hexagonal NiMoP₂ [P6₃/mmc], neutral phosphorus antisite on the molybdenum site, calculated in a cell of 32 atoms
functional: PBE
density of states within about 0.4 eV of the Fermi level: 0.385 states/eV per atom

rhombohedral TiNiSi₄ [R3̄m]
functional: PBEsol
density of states within about 0.2 eV of the Fermi level: 0.344 states/eV per atom

tetragonal B₂PN [P4̄m2], carbon on the phosphorus site, 1 of 8 replaced
functional: r2SCAN
theoretical widest gap near the Fermi level: 0.852 eV
theoretical gap between filled and empty levels: 0.000 eV

orthorhombic ordered W₀.₅Mo₀.₅(010) slab [Cmmm], slab thickness = 6.7 Å
functional: PBE+rVV10L
remark: doubtful: it includes the strain energy of another functional's geometry
surface energy: 3.5 J/m2

rock-salt AgCl [Fm-3m]
functional: PBEsol
density: 5.900 g/cm³
mean distance to the nearest neighbour: 2.722 Å
mean distance from Cl to its 6 nearest neighbours: 2.722 Å
lab value: density 5.56 g/cm³ (face centered cubic)

Sc4AlN5 [I4/mmm], (110) surface, 4.4 Å film
functional: PBEsol
ionization potential: 3.5 eV

monoclinic ordered GeS₀.₅Se₀.₅ [P2₁/m]
functional: rev-vdW-DF2
electron effective mass: 0.25 m_e

monoclinic Si₃CO₈ [C2]
functional: HSEsol
theoretical widest gap near the Fermi level: 7.756 eV
theoretical gap between filled and empty levels: 7.756 eV

tetragonal Cs₂SnPbBr₆ [P4/mmm]
functional: PBEsol
volume: 39 Å³/atom

rhombohedral SnGeSeTe(112̄0) slab [R3m], slab thickness = 4.2 Å
functional: PBE
ionization potential: 4.6 eV

monoclinic GST [Cm]
functional: r2SCAN
shortest distance between two atoms: 2.710 Å

monoclinic Sc₅AlN₆ [C2/m], manganese on the scandium site (site 1 of 3), 1 of 15 replaced
functional: PET-OMat-S (machine-learned potential)
substitution energy: 3.6 eV

Al2SeS, Sb substituting for Se in a sheet, 1 in 9
functional: PBE+D3(BJ)
remark: doubtful: it includes the strain energy of another functional's geometry
substitution energy: 2.9 eV

monoclinic CoPtCu₅(010) slab [Cm], slab thickness = 6.5 Å
functional: PBEsol
work function: 4.6 eV

cubic In₄PN₃ [P4̄3m]
functional: PET-MAD-S 1.6 (machine-learned potential)
transverse speed of sound in a polycrystal: 2.633 km/s
elastic Debye temperature: 336.8 K

HfCoNiSi2 [C2/m], (010) surface, 5.5 Å film
functional: MACE-MPA-0 (machine-learned potential)
surface energy: 2.2 J/m2